Computed values

With r2SCAN, we obtain for TlIn₃Ga₄C₆ (space group Pm) (remark: doubtful: the cell and its end members may not have kept one structure) an In₃Ga₅C₆–Tl₅In₃C₆ mixing energy (Pm endmembers as reference) of 20.32 meV atom⁻¹.

Calculations on Tl4In3GaC6 (space group Pm) with OFR2 (remark: doubtful: it includes the strain energy of another functional's geometry) yield an In₃Ga₅C₆–Tl₅In₃C₆ mixing energy (Pm endmembers as reference) of 24.90 meV atom⁻¹.